PBEsol on HSE06 geometries run on baddeleyite-type HfO2, vanadium substituting for Hf, charge +2, spin 1/2, about C1 symmetry, nucleus: Hf with 7 O at 2.02 to 2.25 Å, 2.2 Å from the atom with the most spin (remark: hardly checked against measurements for such a metal; a lower, rearranged state exists; the isotropic part lacks core polarization) finished: Hf-177 isotropic HFCC = -10.5 MHz, axial part (A∥ − A_iso)/2 of the ¹⁷⁷Hf hyperfine tensor = -0.53 MHz